Calculated properties

Formula & Symmetry & System & Method & Result \\
\hline
WNb$_{4}$C$_{5}$ & No. 166 & - & GGA-PBE & density of states within about 0.2 eV of the Fermi level 0.407 states/eV per atom \\
WO2 & - & sheet & GGA-PBE & mean in-plane Young's modulus of the sheet 234.1 N/m \\